First-principles data

With PET-MAD-S 1.6+D3(BJ) (machine-learned potential), we obtain for a sheet of Hf2Ti2SnS10 (C2/m) (2 layers) a cleavage energy of 0.4 J/m2.
With PET-MAD-S 1.6+D3(BJ) (machine-learned potential), we obtain for an atomically thin sheet of orange mercury diiodide (#141) (layer count 1) a cleavage energy of 0.2 J/m2.
With rev-vdW-DF2, we obtain for an atomically thin sheet of HfSn2Se6 (#162) (3L) (remark: doubtful: two programs disagree under rev-vdW-DF2) a cleavage energy of 0.3 J/m2.
Calculations on a sheet of Mo2S2SeTe (Cm) (1 layer) with r2SCAN+D3(BJ) yield a cleavage energy of 0.4 J/m2.
Calculations on a sheet of Ga2SeS (R3m) (2 layers) with r2SCAN+D3(BJ) yield a cleavage energy of 0.3 J/m2.
With SevenNet-0+D3(BJ) (machine-learned potential), we obtain for an atomically thin sheet of strontium dithionate (#146) (4L) a cleavage energy of 0.1 J/m2.
Calculations on an atomically thin sheet of ordered Hf0.8Zr0.2S2 (#12) (layer count 1) with rev-vdW-DF2 yield a cleavage energy of 0.3 J/m2.
With HSE06+D3, we obtain for a sheet of In3GaSe3S (Pmc21) (1 layer) a cleavage energy of 0.2 J/m2.
With rVV10, we obtain for an atomically thin sheet of HfTiV2Se8 (#12) (2L) a cleavage energy of 0.5 J/m2.
With rVV10, we obtain for an atomically thin sheet of CaOCl (#12) (layer count 1) a cleavage energy of 0.2 J/m2.
Calculations on a sheet of SnPt2Se6 (P-31m) (1 layer) with r2SCAN+D3(BJ) yield a cleavage energy of 0.3 J/m2.
With r2SCAN+D3(BJ)-ATM, we obtain for an atomically thin sheet of GeBiTe3 (#162) (4L) a cleavage energy of 0.2 J/m2.